First-principles data

PBEsol on r²SCAN+rVV10 geometries predicts that a free-standing (110) film of 4 cation layers cut from tetragonal (P42/nmc) ZrO2 (indexed on a 3.6 × 3.6 × 5.2 Å cell, with 2 H2O taken up on each face per 26 Å² cell) (remark: the same calculation in r2SCAN+rVV10 missed its lab check; the bare film was held to its symmetry) has a ΔE_ads per H2O vs. the bare slab (exothermic if negative) of -1.918 eV.